First-principles data

Task: estimate the DFT (r2SCAN) result for MnP-type NiSi(010) under a thin melt-quenched Si3N4 layer (layer of 49 atoms per nm², mean of 2 samples, 114 Å² surface cell) (remark: a learned potential made the layer).
Answer: mean Ni-N bond length between added atoms and the substrate 2.17 Å, mean Ni-Si bond length between added atoms and the substrate 2.37 Å, mean Si-N bond length between added atoms and the substrate 1.78 Å and mean Si-Si bond length between added atoms and the substrate 2.48 Å